Simulation summary

crystal	symmetry	functional	remark	energy of formation [eV per atom]
Ti2Cu3Ga	P4/mmm	LDA	doubtful	-0.1
Bi3 In4 P1	No. 215	r²SCAN	-	-0.1
Ca1 La2 Zn3	No. 123	N12	-	-0.2
Se1 Te2 Zn3	No. 119	PBEsol	-	-0.5
Cs2 Li1 Na1 Se1 Te1	No. 24	r2SCAN+D3(BJ)	doubtful: it includes the strain energy of another functional's geometry	-1.3
Au1 Ga1 Mg2 Sr1	No. 107	r²SCAN	-	-0.5
Mo1 Ni1 W2	No. 123	PET-OMat-S (machine-learned potential)	-	0.2
Ge2 Pt2 Rh1	No. 164	r2SCAN+SOC	-	-0.3
VTaCN	P31m	PBEsol	-	-0.7
HfGaAl	Imma	HSE06	-	-0.5
Al2 Hf1 V1	No. 123	GAM	-	-0.2
Mo3Nb3Pt2	R32	HSE06	doubtful: it includes the strain energy of another functional's geometry	-0.3
Li2TlNO4	I-42m	r2SCAN+D3(BJ)	-	-0.9
beta-rubidium silanide	-	PBEsol	-	-0.2
As2 Cd1 Mg1 Rb2	No. 115	BEEF-vdW	-	-0.5
Lu₂Si₂O₇ (lutetium pyrosilicate)	No. 227	LDA	-	-3.6
Ge1 O4 Si1	No. 1	MACE-MPA-0 (machine-learned potential)	-	-2.4
NbReS3Se	P3m1	LDA	doubtful: it includes the strain energy of another functional's geometry	-0.8
Sr3 Zn4	No. 71	r²SCAN	-	-0.2
Al6 Cu2 Fe1 Ru3	No. 107	PBEsol	-	-0.5
Ca1 N1 O2 Ta1	No. 99	HSE06	-	-2.4
Ba1 Ca1 In1 Zn1	No. 216	r2SCAN+rVV10	-	-0.3
Ga2 Ge1 Mg1	No. 123	HSE06	doubtful: it includes the strain energy of another functional's geometry	0.0
As2 Cs1 Rb1 Zn2	No. 164	PBEsol	-	-0.4